* theta-Al2O3, vacancy-N pair (V_O–N_O), charge 0, spin 1/2, on the O site with 3 Al at a mean 1.83 Å and the O site with 4 Al at a mean 1.93 Å, about Cs symmetry, nucleus: O with 3 Al at 1.76 to 1.89 Å, 3.43 Å from the atom with the most spin, mean of 2 alike: HSE06 (remark: this charge is never the stable one) net p spin on the atom (in its PAW sphere) 0.009 electrons
* m-HfO2, W-Sn pair (W_Hf–Sn_Hf), charge -2, spin 1, about C1 symmetry, nucleus: O with 2 Hf at 2.05 to 2.09 Å and 1 W at 2.08 Å, 2.08 Å from the atom with the most spin: HSE06 net p spin on the atom (in its PAW sphere) 0.022 electrons
* monoclinic ZrO2 [P21/c], Mn on Zr's site, charge +1, spin 2, about C1 symmetry, nucleus: O with 1 Mn at 2.05 Å and 3 Zr at 2.16 to 2.48 Å, 2.05 Å from the atom with the most spin: HSE06 net p spin on the atom (in its PAW sphere) -0.016 electrons
* beta-Ga2O3 [C2/m], Ag on Ga's site, charge 0, spin 1, on the Ga site with 6 O at a mean 2.00 Å, about Cs symmetry, nucleus: O with 2 Ga at 1.81 to 1.82 Å and 1 Ag at 2.08 Å, 2.08 Å from the atom with the most spin: HSE06 net p spin on the atom (in its PAW sphere) 0.117 electrons
* wurtzite AlN [P63mc, No. 186], substitutional Sb impurity at the N site (Sb_N), charge +2, spin 1, about Cs symmetry, nucleus: N with 4 Al at 1.87 to 1.90 Å, 3.04 Å from the atom with the most spin: HSE06 net p spin on the atom (in its PAW sphere) 0.046 electrons